DFT results

## bare α-Al2O3(0001), surface Al atom (bonded to 5 O; 1.5 Å below the adsorbate-free surface's top heavy atom) beside intact adsorbed dicobalt hexacarbonyl tert-butylacetylene, coverage 0.73 per nm²
r²SCAN ΔSCF on r²SCAN+rVV10 geometries results
remark: its lab check passed, but had no case like this; its calibration, in a metal, may not carry over; a bond of the surface opens
Al 2p3/2 binding energy (referenced to the vacuum level of the adsorbate-free surface, calibrated to one measured line): 78.77 eV

## clean (111) surface of aluminum, surface Al atom (bonded to 6 Al, and to Cl and Ta of the adsorbate; 0.3 Å above the adsorbate-free surface's top heavy atom) beside the adsorbed product of the step TaCl5 → TaCl4* + Cl*, coverage 0.91 per nm²
PBEsol ΔSCF on r²SCAN+rVV10 geometries results
remark: its lab check passed, but had no case like this; the product may have lower forms
Al 2p3/2 binding energy (referenced to the Fermi level, calibrated to one measured line): 73.17 eV
aluminum 2p3/2 core-electron binding energy shift (ΔCEBE) from the same level in the substrate: 0.53 eV